Calculated properties

r2SCAN with spin-orbit coupling run on orthorhombic Ag4BaTeSe2 (Cmcm), temperature: 300, doping: 20 finished: electron m*_cond at n = 10²⁰ cm⁻³ and 300 K = 0.26 m_0, power factor S²σ at optimal electron doping at 300 K for a relaxation time of 10 fs = 1.1 μW/(cm K²), doping-optimised n-type power factor along the most favourable axis at 300 K for a 10 fs scattering time = 1.6 μW/(cm K²), conductivity effective mass at a hole concentration of 10²⁰ cm⁻³ and 300 K = 0.45 m_0, p-type power factor maximised over carrier concentration at 300 K for a 10 fs scattering time = 3.8 μW/(cm K²), p-type PF_max (best axis, 300 K, τ = 10 fs) = 7.9 μW/(cm K²)
r²SCAN run on cubic MgCs2Ge4 (F-43m), temperature: 300, doping: 20 finished: electron m*_cond at n = 10²⁰ cm⁻³ and 300 K = 0.32 m_0, n-type Nv*K* at 300 K and a carrier density of 10²⁰ cm⁻³ = 3.3, doping-optimised n-type power factor along the most favourable axis at 300 K for a 10 fs scattering time = 7.6 μW/(cm K²), conductivity effective mass at a hole concentration of 10²⁰ cm⁻³ and 300 K = 2.62 m_0, complexity factor (p-type, 10²⁰ carriers/cm³, 300 K) = 5.9, p-type PF_max (best axis, 300 K, τ = 10 fs) = 32.2 μW/(cm K²)
r2SCAN with spin-orbit coupling run on half-Heusler SnPdTi, temperature: 300, doping: 20 finished: electron m*_cond at n = 10²⁰ cm⁻³ and 300 K = 1.07 m_0, power factor S²σ at optimal electron doping at 300 K for a relaxation time of 10 fs = 13.3 μW/(cm K²), doping-optimised n-type power factor along the most favourable axis at 300 K for a 10 fs scattering time = 13.3 μW/(cm K²), conductivity effective mass at a hole concentration of 10²⁰ cm⁻³ and 300 K = 1.51 m_0, p-type power factor maximised over carrier concentration at 300 K for a 10 fs scattering time = 16.3 μW/(cm K²), p-type PF_max (best axis, 300 K, τ = 10 fs) = 16.3 μW/(cm K²)
r²SCAN run on trigonal Zn4CaSrN4 (P-3m1), temperature: 300, doping: 20 finished: electron m*_cond at n = 10²⁰ cm⁻³ and 300 K = 0.26 m_0, n-type Nv*K* at 300 K and a carrier density of 10²⁰ cm⁻³ = 0.7, doping-optimised n-type power factor along the most favourable axis at 300 K for a 10 fs scattering time = 1.5 μW/(cm K²), conductivity effective mass at a hole concentration of 10²⁰ cm⁻³ and 300 K = 0.88 m_0, complexity factor (p-type, 10²⁰ carriers/cm³, 300 K) = 2.0, p-type PF_max (best axis, 300 K, τ = 10 fs) = 9.0 μW/(cm K²)
r2SCAN with spin-orbit coupling run on monoclinic BiInCsSb (C2/m), temperature: 300, doping: 20 finished: electron m*_cond at n = 10²⁰ cm⁻³ and 300 K = 0.32 m_0, power factor S²σ at optimal electron doping at 300 K for a relaxation time of 10 fs = 12.2 μW/(cm K²), doping-optimised n-type power factor along the most favourable axis at 300 K for a 10 fs scattering time = 34.3 μW/(cm K²), conductivity effective mass at a hole concentration of 10²⁰ cm⁻³ and 300 K = 0.70 m_0, p-type power factor maximised over carrier concentration at 300 K for a 10 fs scattering time = 4.8 μW/(cm K²), p-type PF_max (best axis, 300 K, τ = 10 fs) = 12.1 μW/(cm K²)
r²SCAN run on SrB2C6 (P6/mmm), temperature: 300, doping: 20 finished: electron m*_cond at n = 10²⁰ cm⁻³ and 300 K = 0.17 m_0, n-type Nv*K* at 300 K and a carrier density of 10²⁰ cm⁻³ = 2.8, conductivity effective mass at a hole concentration of 10²⁰ cm⁻³ and 300 K = 0.18 m_0, complexity factor (p-type, 10²⁰ carriers/cm³, 300 K) = 3.3, two-signed thermopower at 300 K = -1 uV/K
r²SCAN run on tetragonal AlCuK2P2 (P4_2/m), temperature: 300, doping: 20 finished: electron m*_cond at n = 10²⁰ cm⁻³ and 300 K = 0.73 m_0, n-type Nv*K* at 300 K and a carrier density of 10²⁰ cm⁻³ = 2.1, doping-optimised n-type power factor along the most favourable axis at 300 K for a 10 fs scattering time = 13.0 μW/(cm K²), conductivity effective mass at a hole concentration of 10²⁰ cm⁻³ and 300 K = 1.17 m_0, complexity factor (p-type, 10²⁰ carriers/cm³, 300 K) = 2.1, p-type PF_max (best axis, 300 K, τ = 10 fs) = 24.8 μW/(cm K²)
r2SCAN with spin-orbit coupling run on orthorhombic SnCu4RaSe4 (Amm2), temperature: 300, doping: 20 finished: electron m*_cond at n = 10²⁰ cm⁻³ and 300 K = 0.56 m_0, power factor S²σ at optimal electron doping at 300 K for a relaxation time of 10 fs = 9.3 μW/(cm K²), doping-optimised n-type power factor along the most favourable axis at 300 K for a 10 fs scattering time = 15.1 μW/(cm K²), conductivity effective mass at a hole concentration of 10²⁰ cm⁻³ and 300 K = 0.83 m_0, p-type power factor maximised over carrier concentration at 300 K for a 10 fs scattering time = 11.7 μW/(cm K²), p-type PF_max (best axis, 300 K, τ = 10 fs) = 19.6 μW/(cm K²)